SnGeO$_{4}$(010) surface (#65), d$_{slab}$ = 6.6 Å; HSE06@PBE; calculated E$_{g}$^dir: 2.890 eV